Computed values

wurtzite GaN (P63mc), -3% biaxial strain in the (0001) plane by DFT (PBEsol) (remark: doubtful) -> average in-plane stress (tensile positive) -14.22 GPa
NaPF6 (Fm-3m, #225), +4.5% biaxial strain in the (001) plane by DFT (r2SCAN) -> average in-plane stress (tensile positive) 2.314 GPa
wurtzite ZnTe (P63mc, #186), -1.2% biaxial strain in the (0001) plane by AM05 (remark: doubtful) -> average in-plane stress (tensile positive) -1.147 GPa